Simulation summary

Li3Sb (Fm-3m), (110) surface, 13.9 Å film
functional: TPSS
theoretical band gap: 1.15 eV
observed: bulk Li3Sb (β, Fm-3m): band gap = 1.25 eV

WN (P63mc), (10-10) surface, 7.5 Å film
functional: RPBE
density of states within about 0.4 eV of the Fermi level: 0.577 states/eV per atom

hexagonal Pt6Si2Ge (P-6)
functional: SevenNet-0 (machine-learned potential)
remark: doubtful: the cell and its end members may not have kept one structure
energy of mixing from Pt2Ge and Pt2Si in the P-62m structure: -12.20 meV/atom

cubic AlP(110) surface, film 11.6 angstroms in thickness
functional: HSE06@PBE
theoretical smallest direct gap: 2.435 eV
observed: bulk AlP (F-43m): smallest direct gap = 3.56 eV (300 K)

orthorhombic TiMo2TaS8 (Pmm2), As at the S position (As_S) (next to 1 Mo and 2 Ti), 1/32 substitution
functional: rev-vdW-DF2
remark: doubtful: it includes the strain energy of another functional's geometry
substitution energy: 2.14 eV

Ti3MoSi4 (Pmmm), Fe substituting for Mo, under -1.5% of biaxial strain in the (010) plane (on the ordered crystal's own axes), 1 in 4
functional: PBEsol
substitution energy: 0.30 eV

rutile VO2(001) surface, film 5.4 angstroms in thickness
functional: LDA
work function: 5.34 eV
observed: VO2 (P21/c): work function = 4.81 eV

rhombohedral ZnSnCTe(11-20) surface (R3m), film 3.8 angstroms in thickness
functional: PBEsol
mean distance to the nearest neighbour: 2.132 Å
distance between the film's outermost nuclei: 2.865 Å
shortest distance between two atoms: 1.948 Å

monoclinic ordered GaP0.4As0.6(010) surface (Cm), film 5.9 angstroms in thickness
functional: revPBE
ionization energy: 5.00 eV

CdTe, thin film exposing the (10-10) face, approximately 12 Å thick, with S on the outermost Te sites
functional: PBE
ionization energy: 5.53 eV

orthorhombic In6P2Sb3As (Pmm2)
functional: PBEsol
formation energy: -0.10 eV/atom

Li3Mg2 (P3m1), Cd substituting for Li (site 2 of 6), 1 in 24
functional: PBEsol
density of states within about 0.4 eV of the Fermi level: 0.436 states/eV per atom